First-principles data

compound & symmetry & case & theory & remark & result \\
\hline
Br1 Cl2 Li2 Rb1 & Immm, no. 71 & -0.8% uniaxial strain along [010] & GGA-PBEsol & doubtful & hole effective mass (harmonic mean over directions) 1.099 m_e \\
Al2 C6 Cl10 N2 S4 & P$\bar{1}$, no. 2 & - & r²SCAN+D4 & - & calculated direct band gap 0.915 eV \\
Cd3 Cu2 Mn3 & Immm, no. 71 & - & GGA-PBEsol & - & magnetization M 1.4 μB per atom \\
Ga1 Rh1 Ta1 & Pnma, no. 62 & on the lattice of ScRhGa & GGA-PBEsol & - & mean density of states in a window of roughly ±0.4 eV centred on E$_F$ 0.675 states/eV per atom \\
La8Pt2Se2TeS3 & C2/m & -0.75% biaxial strain in the (100) plane & HISS & - & V/N 28 Å^3/atom \\
Ag1 Au1 N2 O6 & P2, no. 3 & at 4 GPa & GGA-PBEsol & doubtful & hole effective mass (harmonic mean over directions) 1.783 m_e \\
Co4 Fe1 Ni8 & C2/m, no. 12 & - & HSE06 hybrid DFT & - & calculated E$_{gap}$ 0.0 eV \\
Mg2 N4 Ta1 Zr1 & Imma, no. 74 & Imma order with 62% unlike pairs & MGGAC & - & mean density of states in a window of roughly ±0.4 eV centred on E$_F$ 0.136 states/eV per atom \\